At the HSE level, the (110) surface of Mn2AlSi (P4/mmm) (8.1 Å film) (remark: doubtful: it includes the strain energy of another functional's geometry) shows a surface energy σ of -0.60 J/m².

According to r²SCAN, MoGaO4(110) (#109) (4.6 Å thick layer) has a surface energy σ of 1.11 J/m².

At the PET-MAD-S 1.6 (machine-learned potential) level, CaIr2Sn2(110) (#129) (8.7 Å thick layer) shows a surface energy σ of 1.09 J/m².

At the PET-OMAD-S (machine-learned potential) level, La3In2Ga2(010) (#12) (10.4 Å thick layer) shows a surface energy σ of 0.81 J/m².

According to PET-OMat-S (machine-learned potential), Sc3In2Te6(110) (#12) (11.9 Å thick layer) has a surface energy σ of 0.31 J/m².

According to r²SCAN, the (110) surface of Sc3Ru2Al (P4/mmm) (4.6 Å film) has a surface energy σ of 1.76 J/m².

According to DFT-LDA, AlNbCN(11-20) (#156) (9.7 Å thick layer) (remark: doubtful: it includes the strain energy of another functional's geometry) has a surface energy σ of 1.89 J/m².

At the r²SCAN level, the (010) surface of Pd4Au7 (P-1) (9.7 Å film) shows a surface energy σ of 1.29 J/m².

At the HSE level, MgCuP(110) (#216) (10.2 Å thick layer) shows a surface energy σ of 0.79 J/m².

According to HISS, calcium nitride chloride(11-20) (#194) (5.4 Å thick layer) (remark: doubtful: it includes the strain energy of another functional's geometry) has a surface energy σ of 1.06 J/m².

According to r²SCAN, sodium tetraiodoaluminate(100) (#82) (17.8 Å thick layer) has a surface energy σ of 0.03 J/m².

According to HSE, cerium disilicide(110) (#141) (5.7 Å thick layer) (remark: doubtful: it includes the strain energy of another functional's geometry) has a surface energy σ of 1.00 J/m².

At the MACE-MPA-0 (machine-learned potential) level, the (101) surface of Zr3Fe2Au (P4/mmm) (11.8 Å film) shows a surface energy σ of 1.83 J/m².

At the SG4 level, the (010) surface of Ag2AsSe3 (Imm2) (12.0 Å film) (remark: doubtful: it includes the strain energy of another functional's geometry) shows a surface energy σ of 0.17 J/m².

At the GGA-PBEsol level, the (110) surface of Zr3Fe2Rh (P4/mmm) (9.0 Å film) shows a surface energy σ of 1.97 J/m².

At the GGA-PBEsol level, RuCo2Ni(11-20) (#160) (6.3 Å thick layer) shows a surface energy σ of 2.76 J/m².

According to r2SCAN+SOC, Ti4GeSi(101) (#124) (3.9 Å thick layer) (remark: doubtful: it includes the strain energy of another functional's geometry) has a surface energy σ of 2.07 J/m².

According to GGA-PBEsol, TiVGe(100) (#62) (13.2 Å thick layer) (remark: doubtful: the cells may be in different spin or electronic states, so their differences needn't come from the stated change) has a surface energy σ of 2.89 J/m².

According to r²SCAN, Cd5SSe4(100) (#119) (6.4 Å thick layer) has a surface energy σ of 0.41 J/m².

According to HSE12s, Ca3Zn2Si4(010) (#12) (6.1 Å thick layer) (remark: doubtful: it includes the strain energy of another functional's geometry) has a surface energy σ of 1.04 J/m².

At the PET-OMat-S (machine-learned potential) level, the (100) surface of FeCuAl (P4/nmm) (4.4 Å film) shows a surface energy σ of 1.98 J/m².

According to HSE, Cu2HgGeSe2Te2(110) (#42) (8.9 Å thick layer) (remark: doubtful: it includes the strain energy of another functional's geometry) has a surface energy σ of 0.47 J/m².

At the EAM (force field) level, Co2NiCu(100) (#119) (3.5 Å thick layer) shows a surface energy σ of 1.92 J/m².

According to GGA-PBEsol, the (101) surface of Sr4Zn (I4/m) (7.5 Å film) has a surface energy σ of 0.53 J/m².